crystal	symmetry	case	functional	result
AlSi2C2N	R3m, No. 160	temperature: 300	DFT-r2SCAN	LTC in the direction of easiest heat flow at 300 K from the phonon Boltzmann equation at the r2SCAN level 312.36 W/(m·K); isotopically pure average lattice thermal conductivity at 300 K (r2SCAN, BTE) 294.32 W/(m·K); four-phonon contribution to the total scattering rate of heat-carrying phonons at 300 K (BTE, r2SCAN) 1.4 %; thermal-conductivity-weighted median phonon mean free path at 300 K from r2SCAN BTE calculations 433.3 nm; a-axis lattice thermal conductivity at 300 K (r2SCAN, phonon BTE) 312.36 W/(m·K); BTE-calculated b-direction phonon thermal conductivity κph at 300 K in r2SCAN 312.36 W/(m·K)
In6MoO12	R-3, No. 148	-	DFT-r2SCAN	calculated bandgap energy 2.7 eV
VW3	Fm-3m, No. 225	(331)-oriented surface	DFT-r2SCAN	specific surface energy 3.7 J/m²
Sc3AsSe2	Immm, No. 71	(105)-oriented surface	DFT-r2SCAN	specific surface energy 0.7 J/m²
BiAsO	P21/m, No. 11	-	DFT-r2SCAN	total magnetic moment per atom 0.0 μB/atom
Li3C20Cl	Cmmm, No. 65	-	DFT-r2SCAN	V/N 12 Å3/atom
CaZn2	P63/mmc	(10-12) surface	DFT-r2SCAN	workfunction 2.8 eV
Na2ZnF4	Pbam	-	DFT-r2SCAN	shear modulus μ 30 GPa; Young's modulus (Y) 78 GPa
CsSnAs	P63mc, No. 186	temperature: 600, bands: hse06, carriers: holes, doping: 19	strained cells' levels (r2SCAN, without spin-orbit coupling)	deformation potential constant for holes 1.2 eV
Li3O(NO3)	P63/mmc, No. 194	-	DFT-HSE06	calculated lowest direct bandgap 2.03 eV
Ni2GaGe	Fm-3m, No. 225	-	DFT-r2SCAN	V/N 12 Å3/atom
GdLu3O6	Ibca	(011) surface	DFT-r2SCAN	specific surface energy 1.4 J/m²